Calculated properties

DFT-HSE06 run on As-terminated In0.5Ga0.5As(001)/Al2O3 heterostructure, added F atom (bonded to 1 Al at 1.77 Å; 0.5 Å into the amorphous Al2O3 from the interface) at an As dangling bond (backed by one Al, one Ga and one In) with added F (charge -2; 0.1 Å into the In0.5Ga0.5As from the interface) in a stack (remark: one small model of the interface; the alloy is an ordered stand-in; the passivant doesn't stay bonded at the defect; the defect has rebonded away from its first site) finished: ground-state IAO charge of F = -0.55 e
r2SCAN ΔSCF on HSE06 geometries run on orthorhombic Hf0.5Zr0.5O2(100) film on an amorphous SiO2 substrate, added N atom (bonded to 1 Zr at 1.95 Å and 2 Hf at 2.00 to 2.59 Å; 0.8 Å into the orthorhombic Hf0.5Zr0.5O2 from the interface) at an O vacancy with added N (charge -1; 0.8 Å into the orthorhombic Hf0.5Zr0.5O2 from the interface) in a stack (remark: atoms' shifts narrowly missed their lab check; one small model of the interface; the alloy is an ordered stand-in) finished: core-level N 1s binding energy (from the valence band maximum of orthorhombic Hf0.5Zr0.5O2, calibrated to one measured line) = 392.47 eV
DFT-PBEsol run on NaCl-type AlN with 8.33% Mg and 8.33% Sn substitution on the cation sublattice, cell and ions relaxed to zero stress, single Al40Mg4Sn4N48 SQS cell (remark: the same calculation in r2SCAN+rVV10 missed its lab check) finished: total energy difference with respect to the wurtzite phase = 223.6 meV per formula unit
DFT-PBEsol run on Re migration along the fcc Ir Σ11 (113)[1-10] symmetric tilt GB (remark: the same calculation in r2SCAN missed its lab check) finished: ΔE_sub of Re relative to the most stable Re state there = 0.00 eV, relative stability of the Re_Ir–V_Ir pair (energy above the most stable Re state there) = 1.68 eV
DFT-r2SCAN run on a-GaZnO (Ga:Zn = 2:1), 10 O atoms (those within 4 Å of the defect) at an O vacancy (charge +2; the missing O was bonded to 2 Ga and 1 Zn; nearest metals Zn at 2.2 Å, Ga at 2.7 Å, Ga at 3.3 Å, Ga at 3.5 Å and Zn at 3.5 Å) (remark: not checked against measurements; a learned potential made the glass; without the cell's charged background, about 0.2 eV higher per unit of positive charge) finished: site-averaged initial-state O 1s CLBE shift relative to the same sites without the defect = 0.21 eV
LAK on r2SCAN geometries run on amorphous Ga2O3, Ga atom (bonded to 4 O at 1.84 to 1.86 Å) (the lower in coupling of 2 such), defect-free, quenched sample 8 (remark: such values missed their lab check; a learned potential made the glass) finished: quadrupole interaction constant C_Q of the ⁷¹Ga nucleus = -21.9 MHz
DFT-r2SCAN run on amorphous In-Ga-Zn oxide (In:Ga:Zn = 1:3:6), O atom (bonded to 1 In and 3 Zn; 3.61 Å from the defect) at an O vacancy (charge 0; the missing O was bonded to 1 Ga and 3 Zn; nearest metals Ga at 1.4 Å, Zn at 1.7 Å, Zn at 1.8 Å, Zn at 2.5 Å and Zn at 3.5 Å) (remark: not checked against measurements; a learned potential made the glass; with the core hole its sign may differ) finished: initial-state O 1s core-level shift (CLS) from the mean O binding energy in the defect-free film = -0.19 eV, ΔEB(O 1s, initial state) with respect to the same site in the defect-free cell = 0.07 eV
LC-ωPBE-D3(BJ)/SMD//B3LYP-D4 run on aqueous reaction HF + H16GeO2Si9 (SMILES O[Si]1(O)[SiH]2[SiH2][SiH]3[SiH2][SiH]([SiH2]2)[SiH2][GeH]1[SiH2]3) → H17FGeO2Si9 (SMILES O[Si](O)(F)[SiH]1[SiH2][SiH]2[SiH2][GeH2][SiH2][SiH]([SiH2]2)[SiH2]1), non-ionized species at 1 mol·L⁻¹ in pure water, solvent not modeled explicitly (remark: checked against only a few measurements; the continuum hydrates HF too weakly) finished: G(products) − G(reactants) at 25 °C = -82.4 kJ/mol